DFT results

Task: estimate the HSEsol result for a (11-20)-oriented surface of AsPd<sub>2</sub>Te (space group P-6m2, hexagonal) (7.9 Å thick).
Answer: mean density of states in a window of roughly ±0.2 eV centred on E<sub>F</sub> 0.375 states/eV per atom

Q: What does MACE-MPA-0 (machine-learned potential) give for Re substituting for Nb in D022 NbPd3 (space group I4/mmm) (1 in 9)?
A: The substitution energy is 2.35 eV.